Calculated properties

surface reaction SiHCl2_ads → SiHCl_ads + Cl_ads on single-crystal Rh(211)
functional: rev-vdW-DF2
Cl-Si distance in the transition state (breaking bond): 2.39 Å
magnitude of the transition state's imaginary frequency (rigid slab): 45 cm-1
net Bader charge on the adsorbate in the transition state: 0.15 e
zero-point correction to the forward barrier: -0.01 eV

formation of SiI* and an adsorbed chlorine atom from SiClI* on silicon-terminated C49-type TiSi2(021) (Miller indices for a < c < b)
functional: rev-vdW-DF2
remark: the saddle has no imaginary mode on a rigid slab; the surface itself rearranges
Cl-Si distance in the transition state (breaking bond): 2.51 Å
net Bader charge on the adsorbate in the transition state: -0.59 e
zero-point correction to the forward barrier: -0.01 eV

loss of one Cl atom from adsorbed SiBr2Cl to the surface, forming SiBr2* and Cl*, on Si-terminated WSi2(112) in the tetragonal phase
functional: rev-vdW-DF2
Cl-Si distance in the transition state (breaking bond): 2.54 Å
magnitude of the transition state's imaginary frequency (rigid slab): 6 cm-1
net Bader charge on the adsorbate in the transition state: -0.64 e
zero-point correction to the forward barrier: -0.02 eV

cyclo[CH(SiCl)CHCHCHCH]_ads → cyclo[CH(Si)CHCHCHCH]_ads + Cl_ads at the Co/Si-terminated CoSi2(110) surface
functional: rev-vdW-DF2
Cl-Si distance in the transition state (breaking bond): 2.77 Å
magnitude of the transition state's imaginary frequency (rigid slab): 68 cm-1
net Bader charge on the adsorbate in the transition state: -0.29 e
zero-point correction to the forward barrier: -0.04 eV

reaction SiHCl2* → SiHCl* + Cl* on Si-terminated ZrSi2(021) (axes c < a < b)
functional: rev-vdW-DF2
Cl-Si distance in the transition state (breaking bond): 2.69 Å
magnitude of the transition state's imaginary frequency (rigid slab): 68 cm-1
net Bader charge on the adsorbate in the transition state: -0.77 e
zero-point correction to the forward barrier: -0.03 eV

cyclo[CH(SiCl2)CHCHCHCH]* dissociation to cyclo[CH(SiCl)CHCHCHCH]* + Cl* over the Sc/Si-terminated (010) surface of ScSi (indexed with c < a < b)
functional: rev-vdW-DF2
remark: the saddle is mainly another motion than the bond's breaking; further bonds break past the saddle
Cl-Si distance in the transition state (breaking bond): 2.32 Å
magnitude of the transition state's imaginary frequency (rigid slab): 61 cm-1
net Bader charge on the adsorbate in the transition state: -1.47 e
zero-point correction to the forward barrier: -0.05 eV

elementary step SiCl2* → SiCl* + Cl* on Si-terminated MoSi2(10-11) (hexagonal phase)
functional: rev-vdW-DF2
remark: the saddle has no imaginary mode on a rigid slab; the surface itself rearranges
Cl-Si distance in the transition state (breaking bond): 2.44 Å
net Bader charge on the adsorbate in the transition state: -0.42 e
zero-point correction to the forward barrier: -0.01 eV

the reaction SiClI3* → SiI3* + Cl* on Ni-terminated δ-Ni2Si(100) (axes b < a < c)
functional: rev-vdW-DF2
remark: DFT didn't follow the whole path
Cl-Si distance in the transition state (breaking bond): 2.06 Å
magnitude of the transition state's imaginary frequency (rigid slab): 8 cm-1
net Bader charge on the adsorbate in the transition state: 0.07 e
zero-point correction to the forward barrier: 0.00 eV

dissociation of adsorbed SiCl2I into adsorbed SiClI and adsorbed Cl on the Ru/Si-terminated (110) surface of CsCl-type RuSi
functional: rev-vdW-DF2
remark: the saddle has no imaginary mode on a rigid slab
Cl-Si distance in the transition state (breaking bond): 3.82 Å
net Bader charge on the adsorbate in the transition state: -0.19 e
zero-point correction to the forward barrier: -0.02 eV

the reaction SiCl4* → SiCl3* + Cl* on Co(0001)
functional: rev-vdW-DF2
remark: DFT didn't follow the whole path
Cl-Si distance in the transition state (breaking bond): 2.11 Å
magnitude of the transition state's imaginary frequency (rigid slab): 118 cm-1
net Bader charge on the adsorbate in the transition state: -0.25 e
zero-point correction to the forward barrier: -0.03 eV

dissociation of adsorbed SiBr2Cl into SiBr2* and Cl* on Si-terminated Mo3Si(110)
functional: rev-vdW-DF2
Cl-Si distance in the transition state (breaking bond): 3.07 Å
magnitude of the transition state's imaginary frequency (rigid slab): 89 cm-1
net Bader charge on the adsorbate in the transition state: -0.64 e
zero-point correction to the forward barrier: -0.01 eV

cyclo[CH(SiCl)CHCHCHCH]_ads → cyclo[CH(Si)CHCHCHCH]_ads + Cl_ads at the Ni/Si-terminated NiSi(111) surface
functional: rev-vdW-DF2
Cl-Si distance in the transition state (breaking bond): 2.32 Å
magnitude of the transition state's imaginary frequency (rigid slab): 26 cm-1
net Bader charge on the adsorbate in the transition state: -1.04 e
zero-point correction to the forward barrier: 0.01 eV

the reaction SiH2Cl2* → SiH2Cl* + Cl* on Si-terminated NiSi2(111)
functional: rev-vdW-DF2
Cl-Si distance in the transition state (breaking bond): 2.25 Å
magnitude of the transition state's imaginary frequency (rigid slab): 136 cm-1
net Bader charge on the adsorbate in the transition state: -0.33 e
zero-point correction to the forward barrier: -0.04 eV

surface reaction SiCl3_ads → SiCl2_ads + Cl_ads on single-crystal Mo(321)
functional: rev-vdW-DF2
remark: a reactant or product has no intact minimum; further bonds break past the saddle
Cl-Si distance in the transition state (breaking bond): 2.70 Å
magnitude of the transition state's imaginary frequency (rigid slab): 115 cm-1
net Bader charge on the adsorbate in the transition state: -0.84 e
zero-point correction to the forward barrier: -0.01 eV